Calculated properties

amorphous SiO2 with 4.1 OH per nm², H2O adsorbed on a full inhibitor layer of HCOOH (bound by HCOOH + OH* → CHO2* + H2O; 4.1 per nm²), 1.45 nm² cell by transition-state theory on r2SCAN+rVV10 (remark: this method missed its lab check on layers' densities and losses; one patch of a glass that a learned potential made; the reference surface relaxed to a lower form; the slab has a lower form) → activation energy of non-dissociative desorption at 250 °C (Arrhenius) 0.44 eV, base-10 logarithm of the Arrhenius A factor for non-dissociative desorption in s⁻¹ at 250 °C 14.9, log10[k_des,mol (s⁻¹)] at 150 °C 9.7, log10[k_des,mol (s⁻¹)] at 250 °C 10.7, log10[k_des,mol (s⁻¹)] at 350 °C 11.4, log10[k_des,mol (s⁻¹)] at 450 °C 11.8
amorphous Si3N4 surface with 4.3 NH2 nm⁻² and 4.3 NH nm⁻², MoCl5 adsorbed on a full inhibitor layer of HCOOH (bound by HCOOH + NH2* → CHO2* + NH3; 4.3 per nm²), less one molecule per cell,, 1.16 nm² cell by transition-state theory on optB88-vdW//r2SCAN+rVV10 (remark: not checked against measurements; one patch of a glass that a learned potential made; the slab has a lower form; with estimated vibrations) → activation energy of non-dissociative desorption at 400 °C (Arrhenius) 1.34 eV, log10[k_des,mol (s⁻¹)] at 250 °C 4.7, log10[k_des,mol (s⁻¹)] at 400 °C 7.6, log10[k_des,mol (s⁻¹)] at 550 °C 9.4
clean W(110) surface, bis(ethylbenzene)molybdenum adsorbed on a full inhibitor layer of butanal (bound by butanal → C4H7O* + ½ H2; 4.0 per nm²), 1.48 nm² cell by transition-state theory on r2SCAN+rVV10 (remark: not checked against measurements; with estimated vibrations) → activation energy of non-dissociative desorption at 250 °C (Arrhenius) 0.69 eV, base-10 logarithm of the Arrhenius A factor for non-dissociative desorption in s⁻¹ at 250 °C 18.4, log10[k_des,mol (s⁻¹)] at 150 °C 10.2, log10[k_des,mol (s⁻¹)] at 250 °C 11.8, log10[k_des,mol (s⁻¹)] at 350 °C 12.8